Computed values

With rev-vdW-DF2, we obtain for the reaction WCl5* + SiCl3* → WCl4* + SiCl4* on Si-terminated tetragonal WSi2(112) (remark: the saddle is mainly another motion than the bond's breaking; a reactant or product has no intact minimum; further bonds break past the saddle) a d_TS(W-Cl), breaking bond of 2.65 Å, a TS Cl···Si distance (bond formation) of 3.38 Å, a modulus of the imaginary harmonic frequency of the transition structure on a rigid slab of 49 cm-1, a net adsorbate charge at the transition state from Bader analysis of -2.10 e and a change in forward activation energy on including zero-point energy of 0.00 eV.
With rev-vdW-DF2, we obtain for WCl2(ads) → WCl(ads) + Cl(ads) on the W(110) surface a d_TS(W-Cl), breaking bond of 3.09 Å, a modulus of the imaginary harmonic frequency of the transition structure on a rigid slab of 129 cm-1, a net adsorbate charge at the transition state from Bader analysis of -0.88 e and a change in forward activation energy on including zero-point energy of -0.02 eV.